Simulation summary

Formula & Symmetry & System & Functional & Remark & Result & experiment \\
\hline
ZrSSe & - & sheet, two layers, turned 180°, S over S & HSE06@PBE & - & calculated Eg (direct) 2.281 eV & - \\
germanium diselenide & No. 164 & - & DFT-PBE & - & average DOS within approximately ±0.4 eV of the Fermi level 0.303 states/eV per atom & - \\
Pt2SrBaP2 & No. 164 & - & DFT-PBE & doubtful: it includes the strain energy of another functional's geometry & ΔHf -1.04 eV atom⁻¹ & - \\
Cu3Pt2Ir & No. 156 & - & DFT-PBEsol & - & average DOS within approximately ±0.4 eV of the Fermi level 0.823 states/eV per atom; spin polarization ratio near the Fermi energy -1.80 %; maximum atom-resolved spin moment 0.260 μB & - \\
Y2AgRbF8 & No. 10 & 1 + 1 superlattice & DFT-PBEsol & - & avg. distance from Rb to its 6 NNs 2.753 Å; avg. distance from Ag to its 6 NNs 2.519 Å & - \\
Al5W & No. 182 & - & LAK & - & average DOS within approximately ±0.4 eV of the Fermi level 0.159 states/eV per atom & - \\
TaSiC2 & No. 186 & - & DFT-PBE & - & calculated electronic band gap 0.00 eV & - \\
MoWSe2S2 & No. 187 & 2 + 2 superlattice & DFT (LDA) & - & volume per atom 18.2 A^3/atom & - \\
FeSrO2 & No. 123 & - & DFT-PBEsol & - & magnetic moment 0.74 μB/atom & - \\
ordered Mg0.5Zn0.5O & No. 115 & - & MACE-MPA-0 (machine-learned potential) & - & volume per atom 12.3 A^3/atom & - \\
ordered CsI0.5Br0.5 & No. 123 & 1 + 1 superlattice & PET-OMat-S (machine-learned potential) & - & bulk modulus 11 GPa & - \\
cobalt dioxide & - & two-dimensional crystal, two layers, parallel, O over a deeper O & DFT (LDA) & - & average DOS within approximately ±0.2 eV of the Fermi level 0.860 states/eV per atom; spin polarization ratio near the Fermi energy -50.12 %; maximum atom-resolved spin moment 0.624 μB & - \\
ordered Zr0.5Ti0.5Ge & No. 31 & - & PET-OMat-S (machine-learned potential) & - & ΔHf -0.69 eV atom⁻¹ & - \\
BiSbTe3 & - & two-dimensional crystal & r2SCAN+D3(BJ) & - & calculated electronic band gap 1.09 eV & - \\
WTaN & No. 166 & 2 + 2 superlattice & DFT (LDA) & - & volume per atom 12.3 A^3/atom & - \\
silver oxide & No. 225 & - & DFT-PBE & doubtful: it includes the strain energy of another functional's geometry & ΔHf 0.23 eV atom⁻¹ & Ag2O (cubic, Pn-3m): formation enthalpy = -31 kJ/mol (298 K) \\